Computed values

monoclinic Cd6Se5Te (space group #8) was studied in PBEsol, where its volume equals 29.2 A^3/atom.